## Co2 Fe1 Ga2 Ir2 Zn1 (Imma, no. 74)
DFT-HSE06 results
remark: doubtful: it includes the strain energy of another functional's geometry
enthalpy of formation: -0.4 eV per atom

## Pd6CuAuIn2 (P-1), +1.6% biaxial strain in the (001) plane
DFT-HSE06 results
volume: 16 A^3/atom

## Rh3 Ti5 (Im-3m, no. 229)
PET-OMat-S (machine-learned potential) results
G_VRH: 46.36 GPa
aggregate Young's modulus Y (VRH): 126.9 GPa
elastic stiffness coefficient c11: 219.1 GPa
elastic stiffness coefficient c12: 131.8 GPa
elastic stiffness coefficient c44: 48.25 GPa
isotropic Poisson ratio (VRH): 0.369

## Al4 As3 P1 (Amm2, no. 38), same cell size and shape as Ga4PAs3
rSCAN results
orientationally averaged effective hole mass (harmonic average): 0.285 m_0